{"compound": "SrAg2Te2 (001) surface", "space_group": "C2/c", "system": "d_slab = 10.1 Å", "method": "DFT-PBEsol", "valence band maximum below the vacuum level [eV]": 4.80}
{"compound": "As2Se3 (diarsenic triselenide)", "space_group": "P-3m1", "system": "isolated sheet, 3-layer-thick film", "method": "DFT (LDA)", "valence band maximum below the vacuum level [eV]": 5.29}
{"compound": "LiBeAs (11-20) surface", "space_group": "P6_3mc", "system": "d_slab = 7.7 Å", "method": "EV93", "valence band maximum below the vacuum level [eV]": 3.62}
{"compound": "SrCa2Te3", "space_group": "Immm", "system": "(001) surface, 13.6 Å film", "method": "DFT (LDA)", "valence band maximum below the vacuum level [eV]": 4.55}